{"compound": "Mn2SrSb2", "space_group": "P-3m1, #164", "method": "PBEsol+DMFT", "remark": "not the ground state", "max. long-lived d moment (PM state) [Bohr magnetons]": 3.675, "maximum equal-time d-shell moment [Bohr magnetons]": 3.796}
{"compound": "In2CuAgNi2", "space_group": "P3m1, #156", "system": "(11-20)-plane biaxial strain: -3%", "method": "PBEsol+DMFT", "max. long-lived d moment (PM state) [Bohr magnetons]": 0.075, "maximum equal-time d-shell moment [Bohr magnetons]": 0.943, "effective mass enhancement": 1.263}
{"compound": "AuNiSr2P2", "space_group": "P-6m2, #187", "method": "PBEsol+DMFT", "max. long-lived d moment (PM state) [Bohr magnetons]": 0.179, "maximum equal-time d-shell moment [Bohr magnetons]": 0.961, "effective mass enhancement": 1.492}
{"compound": "MoIr", "space_group": "P4/mmm", "method": "PBEsol+DMFT", "max. long-lived d moment (PM state) [Bohr magnetons]": 0.076, "maximum equal-time d-shell moment [Bohr magnetons]": 1.754, "effective mass enhancement": 1.069}
{"compound": "Cu2IrFe", "space_group": "P4mm, #99", "method": "PBEsol+DMFT", "remark": "not the ground state", "max. long-lived d moment (PM state) [Bohr magnetons]": 1.943, "maximum equal-time d-shell moment [Bohr magnetons]": 2.468, "effective mass enhancement": 3.235}
{"compound": "NiIr5", "space_group": "P4/mmm, #123", "system": "(110)-plane biaxial strain: +1%", "method": "PBEsol+DMFT", "max. long-lived d moment (PM state) [Bohr magnetons]": 0.147, "maximum equal-time d-shell moment [Bohr magnetons]": 1.068, "effective mass enhancement": 1.122}
{"compound": "AuAg2MnS4", "space_group": "I-42m, #121", "system": "ε_biax = +1% in the (001) plane, all other strains zero", "method": "PBEsol+DMFT", "max. long-lived d moment (PM state) [Bohr magnetons]": 2.904, "maximum equal-time d-shell moment [Bohr magnetons]": 3.281}
{"compound": "Cd2Rh", "space_group": "P4/mmm, #123", "method": "PBEsol+DMFT", "max. long-lived d moment (PM state) [Bohr magnetons]": 0.054, "maximum equal-time d-shell moment [Bohr magnetons]": 1.008, "effective mass enhancement": 1.093}
{"compound": "Sn2ZnMnO6", "space_group": "R3, #146", "method": "PBEsol+DMFT", "max. long-lived d moment (PM state) [Bohr magnetons]": 4.857, "maximum equal-time d-shell moment [Bohr magnetons]": 4.872}
{"compound": "ZnRh2Ta", "space_group": "I4/mmm, #139", "method": "PBEsol+DMFT", "max. long-lived d moment (PM state) [Bohr magnetons]": 0.000, "maximum equal-time d-shell moment [Bohr magnetons]": 1.194, "effective mass enhancement": 1.049}
{"compound": "PtRhSi", "space_group": "F-43m, #216", "method": "PBEsol+DMFT", "max. long-lived d moment (PM state) [Bohr magnetons]": 0.008, "maximum equal-time d-shell moment [Bohr magnetons]": 1.161, "effective mass enhancement": 1.057}
{"compound": "VHf2S3Te3", "space_group": "P3m1, #156", "system": "using the Hf2NbS3Te3 cell parameters", "method": "PBEsol+DMFT", "max. long-lived d moment (PM state) [Bohr magnetons]": 1.704, "maximum equal-time d-shell moment [Bohr magnetons]": 2.344, "effective mass enhancement": 2.877}
{"compound": "FeGe3Se2Te2", "space_group": "Cm, #8", "method": "PBEsol+DMFT", "remark": "not the ground state", "max. long-lived d moment (PM state) [Bohr magnetons]": 2.878, "maximum equal-time d-shell moment [Bohr magnetons]": 2.983}
{"compound": "MnIr", "space_group": "Pmma", "method": "PBEsol+DMFT", "max. long-lived d moment (PM state) [Bohr magnetons]": 0.651, "maximum equal-time d-shell moment [Bohr magnetons]": 2.207, "effective mass enhancement": 1.594}
{"compound": "MnFe2Ni", "space_group": "I4/mmm", "system": "+2% biaxial strain in the (001) plane, other dimensions held", "method": "PBEsol+DMFT", "max. long-lived d moment (PM state) [Bohr magnetons]": 1.999, "maximum equal-time d-shell moment [Bohr magnetons]": 2.761, "effective mass enhancement": 3.535}
{"compound": "GaCo4La", "space_group": "Cmmm, #65", "method": "PBEsol+DMFT", "max. long-lived d moment (PM state) [Bohr magnetons]": 0.853, "maximum equal-time d-shell moment [Bohr magnetons]": 1.616, "effective mass enhancement": 2.542}
{"compound": "Au6VTa", "space_group": "Cmmm, #65", "method": "PBEsol+DMFT", "max. long-lived d moment (PM state) [Bohr magnetons]": 3.003, "maximum equal-time d-shell moment [Bohr magnetons]": 3.260}
{"compound": "TiNiGe", "space_group": "Pnma", "system": "-0.75% biaxial strain in the (001) plane", "method": "PBEsol+DMFT", "max. long-lived d moment (PM state) [Bohr magnetons]": 0.075, "maximum equal-time d-shell moment [Bohr magnetons]": 1.627, "effective mass enhancement": 1.221}
{"compound": "Pd2CaAs2P2", "space_group": "Immm, #71", "method": "PBEsol+DMFT", "max. long-lived d moment (PM state) [Bohr magnetons]": 0.000, "maximum equal-time d-shell moment [Bohr magnetons]": 0.709, "effective mass enhancement": 1.017}
{"compound": "Co3NbS4", "space_group": "P-43m, #215", "method": "PBEsol+DMFT", "remark": "not the ground state", "max. long-lived d moment (PM state) [Bohr magnetons]": 1.283, "maximum equal-time d-shell moment [Bohr magnetons]": 1.796}
{"compound": "MgV2Br6", "space_group": "C2/m", "method": "PBEsol+DMFT", "remark": "not the ground state", "max. long-lived d moment (PM state) [Bohr magnetons]": 2.991, "maximum equal-time d-shell moment [Bohr magnetons]": 3.075}
{"compound": "NbCo5", "space_group": "P-62m", "method": "PBEsol+DMFT", "max. long-lived d moment (PM state) [Bohr magnetons]": 0.390, "maximum equal-time d-shell moment [Bohr magnetons]": 1.737, "effective mass enhancement": 1.680}
{"compound": "NiLaAs", "space_group": "I41md, #109", "system": "using the LaPtAs cell parameters", "method": "PBEsol+DMFT", "max. long-lived d moment (PM state) [Bohr magnetons]": 0.081, "maximum equal-time d-shell moment [Bohr magnetons]": 0.996, "effective mass enhancement": 1.244}
{"compound": "PbSn2Fe3", "space_group": "P-6m2, #187", "method": "PBEsol+DMFT", "max. long-lived d moment (PM state) [Bohr magnetons]": 1.766, "maximum equal-time d-shell moment [Bohr magnetons]": 2.301, "effective mass enhancement": 4.528}
{"compound": "PtFe5", "space_group": "Cmmm, #65", "method": "PBEsol+DMFT", "max. long-lived d moment (PM state) [Bohr magnetons]": 2.253, "maximum equal-time d-shell moment [Bohr magnetons]": 2.605}
{"compound": "RuNaO3", "space_group": "R-3c, #167", "method": "PBEsol+DMFT", "max. long-lived d moment (PM state) [Bohr magnetons]": 1.025, "maximum equal-time d-shell moment [Bohr magnetons]": 1.912, "effective mass enhancement": 2.148}
{"compound": "AlCoIrZr", "space_group": "F-43m, #216", "method": "PBEsol+DMFT", "max. long-lived d moment (PM state) [Bohr magnetons]": 0.758, "maximum equal-time d-shell moment [Bohr magnetons]": 1.539, "effective mass enhancement": 2.400}
{"compound": "HfTiNbN3", "space_group": "I4mm", "system": "at 3 GPa", "method": "PBEsol+DMFT", "max. long-lived d moment (PM state) [Bohr magnetons]": 0.096, "maximum equal-time d-shell moment [Bohr magnetons]": 1.601, "effective mass enhancement": 1.139}
{"compound": "B2 VFe", "system": "ε_biax = -3% in the (001) plane, all other strains zero", "method": "PBEsol+DMFT", "max. long-lived d moment (PM state) [Bohr magnetons]": 0.800, "maximum equal-time d-shell moment [Bohr magnetons]": 1.893, "effective mass enhancement": 1.941}
{"compound": "Mn3MgSeTe3", "space_group": "C2, #5", "method": "PBEsol+DMFT", "max. long-lived d moment (PM state) [Bohr magnetons]": 4.807, "maximum equal-time d-shell moment [Bohr magnetons]": 4.827}
{"compound": "LaRh2B2C", "space_group": "I4/mmm", "method": "PBEsol+DMFT", "max. long-lived d moment (PM state) [Bohr magnetons]": 0.055, "maximum equal-time d-shell moment [Bohr magnetons]": 1.233, "effective mass enhancement": 1.060}
{"compound": "SrCo2As2", "space_group": "I4/mmm", "method": "PBEsol+DMFT", "max. long-lived d moment (PM state) [Bohr magnetons]": 0.367, "maximum equal-time d-shell moment [Bohr magnetons]": 1.438, "effective mass enhancement": 1.577}